Computed values

OH-terminated amorphous SiO₂ (4.1 OH nm⁻²), band of the Si-O stretch of OH bonded to Si (mixed with the motion of the slab's own bonds; 3 modes per cell), simulation cell of 1.5 nm²; rev-vdW-DF2 (remark: not checked against measurements; one small patch, and a learned potential made the glass); IR band intensity per simulation cell (electric field along the surface normal) 50 km/mol
Si(111), with one H on each top Si atom, band of the rock of CH3 bonded to C (mixed with the C-C stretch of CH3 bonded to C; rock of CH3 bonded to N; the lower in wavenumber of 2 such; 3 modes per cell) at the reacting site after the step Si-H* + Hf(NEtMe)4 → Si-Hf(NEtMe)3* + HNEtMe, 1.2 nm² cell; PBEsol (remark: not checked against measurements; the product may have lower forms); IR band intensity per simulation cell (electric field along the surface normal) 1.7 km/mol